Simulation summary

| compound | symmetry | case | theory | remark | result |
|---|---|---|---|---|---|
| In2AlBAs4 | Amm2 | - | DFT-PBEsol | - | shear modulus (Hill average) 34.78 GPa; Young's modulus (Hill average) 89.42 GPa; Poisson's ratio (Hill average) 0.285; Vickers hardness (empirical estimate) 5.252 GPa; longitudinal speed of sound in a polycrystal 4.735 km/s; transverse speed of sound in a polycrystal 2.595 km/s |
| MgBeSn2P2As2 | P1 | under biaxial strain of +3% in the (001) plane | DFT-PBEsol | - | lowest optical phonon at the zone centre (negative if imaginary) 76.12 cm⁻¹ |
| ScInSb2S6 | R3m | +1.5% biaxial strain in the (0001) plane | rVV10 | without LO-TO splitting | top optical phonon 297 cm⁻¹ |
| SnSTe | R-3m | - | HSE06+D3(BJ) | - | energy of formation -0.3 eV per atom |